Computed values

When rhombohedral Li2TiTeO6 [R3, no. 146] is calculated with MACE-MPA-0 (machine-learned potential), the energy of formation is -2.16 eV per atom.
When ZrMnGe [I4/mmm] is calculated with HSE06 hybrid DFT (remark: doubtful: it includes the strain energy of another functional's geometry), the energy of formation is -0.64 eV per atom.
When orthorhombic Ta4ReMo2Ir intermetallic [Pmmm, no. 47] is calculated with DFT (PBEsol), the energy of formation is -0.37 eV per atom.
When tetragonal SrAg2Te2 (strontium silver telluride) [I4/mmm, no. 139] is calculated with HSE06 hybrid DFT (remark: doubtful: it includes the strain energy of another functional's geometry), the energy of formation is -0.82 eV per atom.